DFT results

| Crystal | Case | Functional | Remark | QTAIM charge of the Sb atom in the second atomic layer [e] | q_Bader(Sb), third atomic layer [e] |
|---|---|---|---|---|---|
| clean GaN(11-20) | neutral Sb atom on N's site, 1.14 nm² cell | r2SCAN+rVV10 | includes a rearrangement of the surface | -0.62 | -0.75 |